| Compound | Symmetry | Case | Functional | Distance from Al to N (the 4 nearest N) [Å] | Stretching force constant between Al and N (the 4 nearest N) [eV/Å²] |
|---|---|---|---|---|---|
| BN | F4̄3m, no. 216 | Al_B center, neutral | r²SCAN | 1.75 | 22.4 |